DFT results

Hf<sub>4</sub>CoAg (space group P4/mmm)
functional: DFT (PBEsol)
volume: 18.5 Å³/atom

MoNiAl<sub>2</sub> (space group Fm-3m)
functional: MACE-MPA-0 (machine-learned potential)
bulk modulus: 168 GPa